Computed values

| Crystal | Case | Method | Remark | Result |
|---|---|---|---|---|
| clean Ru(0001) | reaction Hf(NMe2)4 → Hf(NMe2)3* + NMe2* (Hf(NMe2)4 = tetrakis(dimethylamido)hafnium) at a full inhibitor layer of chlorotrimethylsilane (bound by SiMe3Cl → SiC3H8Cl* + ½ H2; 1.9 per nm²), 1.57 nm² of surface per supercell | r²SCAN+rVV10 | an unconfirmed saddle; other bonds change too; the inhibitors move aside, over an unknown barrier | Bader charge on the reacting Ru atom in the transition state 0.03 e; Bader charge on the reacting Hf atom in the transition state 2.31 e; Bader charge on the reacting N atom in the transition state -1.17 e |
| disordered RuO₂ layer on Ru(0001), with 3.8 OH per nm² (a model of ruthenium's native oxide) | reaction HfCl4 → HfCl3* + Cl* at a full inhibitor layer of bis(dimethylamino)dimethylsilane (bound by SiMe2(NMe2)2 + H* → SiC4H12N* + C2H7N; 1.9 per nm²), less one molecule per cell,, 1.57 nm² of surface per supercell | r²SCAN+rVV10 | one patch of a glass that a learned potential made | Bader charge on the reacting Ru atom in the transition state 1.21 e; Bader charge on the reacting O atom in the transition state -1.07 e; Bader charge on the reacting Hf atom in the transition state 2.55 e; Bader charge on the reacting Cl atom in the transition state -0.68 e |